reaction Mo(CH2CHCH2)Cp(CO)2* → MoCp(CO)2* + CH2CHCH2* on Mo(110) precovered with 1.7 CH2CHCH2 per nm², lateral cell area: 1.75 nm² by harmonic transition-state theory on RPBE//rev-vdW-DF2 (remark: an adsorbed state may be short-lived; may be too fast, as any rise to the separated fragments isn't counted) => log10 of the forward rate constant in s⁻¹ (200 °C) 13.0, log10 of the forward rate constant in s⁻¹ (300 °C) 13.1, log10 of the forward rate constant in s⁻¹ (400 °C) 13.1
a-In–Ga–Zn–O with cation ratio In:Ga:Zn = 5:1:6, O atom (bonded to 1 In and 2 Zn; 3.18 Å from the defect) at interstitial H (charge +1; as a hydroxyl; nearest metals Zn at 2.5 Å, In at 2.6 Å, In at 2.7 Å, In at 3.1 Å and Ga at 3.2 Å) by HSE06 on r²SCAN geometries (remark: such values missed their lab check; a learned potential made the glass) => quadrupole coupling C_Q of ¹⁷O 4.46 MHz
an isolated pair of neutral Y and W atoms, lowest electronic state found, classical scattering by the repulsive part of the potential, by centre-of-mass energy by scalar-relativistic r²SCAN (remark: not checked against measurements) => momentum-transfer cross section (at 100 eV) 4.89 Å², momentum-transfer cross section (at 300 eV) 3.23 Å², momentum-transfer cross section (at 1000 eV) 1.86 Å², momentum-transfer cross section (at 3000 eV) 1.03 Å²
wurtzite GaN containing 50 at.% gadolinium relative to total cations, zero stress, one Ga24Gd24N48 special quasirandom structure (SQS) by r2SCAN (remark: not checked against measurements) => static permittivity perpendicular to c (at fixed strain) 13.74, static permittivity along c (at fixed strain) 17.63
underdense amorphous InGaZnO4 of density 4.75 g/cm³, nearest metal to an H on metal at interstitial H (charge -1) by r²SCAN ΔSCF (remark: not checked against measurements; a learned potential made the glass; without the cell's charged background, about 0.2 eV higher per unit of positive charge; some sites aren't minima in HSE06; some sites include a lasting rearrangement of the glass; most sites probably have a lower form) => core-level Ga 2p binding-energy shift (relative to its element's mean in the defect-free film, mean over 15 sites where that is Ga) -0.29 eV, core-level Ga 2p binding-energy shift (relative to its element's mean in the defect-free film, lowest of 15 sites where that is Ga) -0.73 eV, core-level Ga 2p binding-energy shift (relative to its element's mean in the defect-free film, highest of 15 sites where that is Ga) -0.02 eV, core-level Ga 2p binding-energy shift (relative to its element's mean in the defect-free film, mean over the 11 sites where it's bonded to 3 O and 1 H) -0.29 eV, core-level Ga 2p binding-energy shift (relative to its element's mean in the defect-free film, mean over the 4 sites where it's bonded to 4 O and 1 H) -0.30 eV, core-level In 3d binding-energy shift (relative to its element's mean in the defect-free film, mean over 10 sites where that is In) -0.19 eV
organosilicate glass (SiCOH) with one methyl group to three Si (modelled as Si30C10O55H30), reaction Si-O + NH3 → Si-NH2 + H-O of one molecule with one Si-O bond, at one 1.6 Å bond picked as typical, with the attacked Si bonded to 4 O, and the leaving O to 2 Si at an angle of 153° to the bond by transition-state theory on r²SCAN+rVV10 (remark: not checked against measurements; the glass is a bond-switching model; rough, as the saddle's unstable mode wasn't resolved; no tunnelling or back reaction) => log10 of the prefactor in s⁻¹ (including the zero-point term, 900 °C) 13.1
SiOCN (amorphous, 11 at% H, model formula Si40O40N18C10H14), reaction Si-O + H2 → Si-H + H-O of one molecule with one Si-O bond, at a single typical bond 1.63 Å long, where the attacked Si has 2 Si–O, 1 Si–N and 1 Si–C bonds and the leaving O has 2 O–Si bonds 126° apart by transition-state theory on r²SCAN+rVV10 (remark: not checked against measurements; the glass is a bond-switching model; the attacked bond doesn't fully break; no tunnelling or back reaction) => log10 of the prefactor in s⁻¹ (including the zero-point term, 900 °C) 10.7
gaseous SiH, name: silylidyne radical by binary-encounter-Bethe (BEB) theory on Hartree-Fock orbitals with an ωB97M-V threshold => peak total electron-impact ionization cross section 5.00 Å²
a-Si3N4 with 4.3 NH2/nm² and 4.3 NH/nm², reaction N-H* + MoCp2H2 → N-MoH(C5H5)2* + H2 (MoCp2H2 = bis(cyclopentadienyl)dihydridomolybdenum) at a full inhibitor layer of acetylacetone (enol) (bound by Hacac + NH2* → C5H7O2* + NH3; 3.4 per nm²), less one molecule per cell,, slab cell with a surface area of 1.16 nm² by r²SCAN+rVV10 (remark: not checked against measurements; a spectator ligand has slipped on or left its metal; an unconfirmed saddle; its edge-sharing tetrahedra may be unusually reactive; one patch of a glass that a learned potential made; the slab has a lower form) => transition-state energy (relative to the separated reactants) 2.67 eV, activation barrier (from the adsorbed state) 3.42 eV, shift of the transition-state energy by the inhibitor (inhibited less uninhibited surface, each at its best site) 0.85 eV
intermediate in the aqueous oxidation of the Ge-Si bond of GeH3-SiH3 (a cluster model of SiGe) by H2O2, 3 further explicit waters, etchant at 1 mol/L, multistep oxidation; at this point: with the bond whole by B3LYP-D4/C-PCM => Ge-Si distance (bond to the leaving group) 2.409 Å
C54 TiSi2 (space group Fddd), Au migration by the vacancy mechanism, path: the lowest for long-range travel along one line, on Ti's site, paired with a vacancy of Ti by r2SCAN (remark: not checked against measurements) => migration barrier 4.42 eV
tetragonal (P42/nmc) Hf0.5Zr0.5O2 with Lu on 12.5% of the cation sites and compensating vacancies on 3.12% of the O sites, stress-free, one quasi-random Hf14Zr14Lu4O62 cell by r2SCAN (remark: the same calculation in r2SCAN+rVV10 missed its lab check) => energy relative to the polar Pca21 phase -1.2 meV per formula unit
oxygen vacancy near the Si4O5N2/Si(001) interface, 4.7 Å into the amorphous Si4O5N2 from interface 1, total charge 0, reaction: among the atoms of Si-Si + H2, a step that breaks H-H and forms Si-H and Si-H by r²SCAN+rVV10 + transition-state theory with a kT/h prefactor (remark: one path at one site in one model; a more direct path may be much lower; may include a change elsewhere in the stack; not checked against measurements) => log10 of the zero-point-corrected forward rate per second (at 125 °C) -2.2, log10 of the zero-point-corrected forward rate per second (at 400 °C) 4.2, log10 of the zero-point-corrected reverse rate per second (at 125 °C) -33.4, log10 of the zero-point-corrected reverse rate per second (at 400 °C) -14.2
quartz (silica) (space group #154), Cu-on-Si substitution, most stable configuration of each charge state by DD-r²SCAN (remark: the supercell may bias an open shell's anisotropy; not checked against measurements) => lowest principal value of the elastic dipole (positive if it expands the crystal) (charge -2, Fermi level at the valence band top) 0.5 eV, middle principal value of the elastic dipole (positive if it expands the crystal) (charge -2, Fermi level at the valence band top) 0.9 eV, highest principal value of the elastic dipole (positive if it expands the crystal) (charge -2, Fermi level at the valence band top) 7.3 eV
cyclo[CH2CHCHCHCHCHCHCH] adsorbate on the Al-terminated θ-CuAl2(001) facet by rev-vdW-DF2 => shortest bond from adsorbate C to surface Al 2.07 Å, longest C-C bond length within the adsorbate 1.54 Å
beta-molybdenum disilicide, interstitial Ni atom, chemical potentials referenced to the elemental phases by rev-vdW-DF2 with HSE06 band edges (remark: an unsure finite-size correction; a lower state may be missing; not checked against measurements) => formation energy with Fermi level in mid gap 2.08 eV, most stable charge with Fermi level in mid gap 0.00 e